DFT results

formula; symmetry; system; method; remark; principal component of A(¹⁷⁷Hf) with the smallest absolute value [MHz]; intermediate-magnitude principal value of the ¹⁷⁷Hf hyperfine tensor [MHz]; principal component of A(¹⁷⁷Hf) with the largest absolute value [MHz]
polar orthorhombic HfO2; Pca2_1, No. 29; H interstitial paired with substitutional N on the O site, charge -1, spin 1/2, on the O site with 3 Hf at a mean 2.10 Å, about C1 symmetry, nucleus: Hf with 6 O at 2.03 to 2.25 Å and 1 N at 2.17 Å, 3.53 Å from the atom with the most spin; hybrid DFT (HSE06); "hardly checked against measurements for such a metal; this charge is never the stable one; the electron may be partly the host's own; the orbital term is left out, and may be large; the isotropic part lacks core polarization"; 16.4; 16.9; 17.8
HfZrO4; Pc; Al on Hf's site next to N on O's site, polar orthorhombic phase, Hf and Zr in alternate (001) planes, charge +1, spin 1/2, on the O site with 2 Hf and 1 Zr at a mean 2.11 Å, about C1 symmetry, nucleus: Hf with 7 O at 2.08 to 2.29 Å, 3.13 Å from the atom with the most spin; hybrid DFT (HSE06); the isotropic part lacks core polarization; 21.8; 21.9; 28.3